formula & symmetry & case & functional & remark & result \\
\hline
Ag1 Pt5 & P4/mmm & (110) face, t_film = 7.8 Å & r²SCAN & - & mean distance to the nearest neighbour 2.722 Å; distance between the film's outermost nuclei 6.175 Å; shortest distance between two atoms 2.667 Å \\
Br1 Cl1 H4 Hg2 N2 & Pmm2 & - & SG4 & - & mean electron mass 0.55 m_e \\
zinc-blende CdTe & F-43m & Gd substituting for Cd, 1 in 16 & BLYP+U & doubtful & net spin moment of the cell 7.401 μB; largest spin moment on one atom 6.975 μB \\
As4 Ga4 S1 Zn1 & R3m & (11-20) face, t_film = 7.9 Å & optB86b-vdW & - & electron affinity 4.0 eV \\
Co5 Fe1 Ni12 & Cmmm & - & HSE & - & calculated band gap 0.0 eV \\
Au1 Pd9 Sn2 & P4/mmm & neutral vacant Pd site (Va_Pd) (site 1 of 4), 24-atom simulation cell, with respect to the elemental phases & GGA-PBEsol & - & defect formation energy 1.4 eV \\
Co3 Ni2 Ru2 & Cm & neutral Co antisite on the Ni site (Co_Ni) (next to 6 Co, 2 Ni and 4 Ru), cell size N_atoms = 28 & HISS & doubtful: the cells may be in different spin or electronic states, so their differences needn't come from the stated change & density of states within about 0.4 eV of the Fermi level 0.308 states/eV per atom; spin polarisation near the Fermi level -27.54 %; net spin moment of the cell 46.03 μB; largest spin moment on one atom 2.282 μB \\
ordered W1.5Mo0.5Cr & P4/mmm & (110) face, t_film = 6.5 Å & r2SCAN+rVV10 & - & surface energy 3.8 J/m2 \\
A15 Ta3Au & Pm-3n & - & r2SCAN+SOC & - & density of states within about 0.4 eV of the Fermi level 1.020 states/eV per atom \\
Co8 Ni2 Pt1 & C2/m & - & r²SCAN & - & volume 11 Å³/atom \\
Cl1 Co1 F1 & P2_1/m & two-dimensional (2D) nanosheet, 2-layer slab & PBEsol+DMFT & - & largest lasting moment of a d shell in the paramagnet 2.909 μB; largest instantaneous moment of a d shell 2.925 μB \\
Cr1 Nb1 Te5 & P2_1/m & (100) face, t_film = 8.8 Å & HISS & - & net moment 0.3 μB/atom \\
ordered Cd0.25Hg0.75S0.5Te0.5 & R3m & - & Stillinger-Weber (force field) & - & volume 29 Å³/atom \\
Rb4I7Cl & Amm2 & - & r²SCAN & - & mean electron mass 0.84 m_e \\
Cu4 Si4 Zr3 & C2/m & Ta substitutional on Zr (Ta_Zr) (12-fold site), 1 in every 9 substituted & WC & doubtful: it includes the strain energy of another functional's geometry & substitution energy 1.5 eV \\
C2 Hf1 & Cmmm & - & GGA-PBEsol & - & density of states within about 0.4 eV of the Fermi level 0.176 states/eV per atom \\
Ba1 Ge2 La1 Ru2 & P4mm & neutral Ru antisite on the Ge site (Ru_Ge) (site 1 of 2), cell size N_atoms = 24 & HSE & doubtful: the average over energy may be far from the value at the Fermi level itself, and can even change the other way & density of states within about 0.4 eV of the Fermi level 0.452 states/eV per atom \\
Ca2 Cu1 & Pnma & - & GGA-PBEsol & - & energy of formation -0.1 eV/atom \\
Ga1 Pd1 Y2 & Fm-3m & neutral Pd antisite on the Y site (Pd_Y), cell size N_atoms = 32 & mBEEF & - & density of states within about 0.4 eV of the Fermi level 0.594 states/eV per atom \\
Ir1 Mg3 Y4 & P4/mmm & - & GGA-PBEsol & - & density of states within about 0.4 eV of the Fermi level 0.832 states/eV per atom \\
Cl1 In1 K6 Te4 & P6_3mc & I substitutional on Te (I_Te) (4-fold site), 1 in every 8 substituted & r2SCAN+D3(BJ)-ATM & - & net spin moment of the cell 1 μB; largest spin moment on one atom 0.248 μB \\
Al1 Ga1 Se3 & R3c & (11-20) face, t_film = 9.7 Å & GW (G₀W₀@r2SCAN) & doubtful: the cells may differ in a second way, such as a distortion that only some of them made, so their differences needn't come from the stated change & calculated smallest direct gap 3.072 eV \\
SnGeSeTe & R3m & (11-20) surface, 8.4 Å film & r²SCAN & - & mean distance to the nearest neighbour 2.692 Å; distance between the film's outermost nuclei 6.327 Å; shortest distance between two atoms 2.633 Å \\
N2 Ra1 Th1 & P6_3/mmc & - & DD-RSH-CAM & - & calculated widest gap near the Fermi level 1.318 eV; calculated gap between filled and empty levels 1.318 eV \\